ordered Ge0.25Si0.75 (P2/m), (001) biaxial strain, ε∥ = +2.4%, ε⊥ = 0 by PET-MAD-S 1.6 (machine-learned potential) => lowest zone-centre optic mode frequency (negative when imaginary) 90.91 cm⁻¹
lithium silver oxide (LiAg7O4) (R-3m) by GGA-PBE => hole effective mass mh* harmonically averaged over directions 0.529 m_0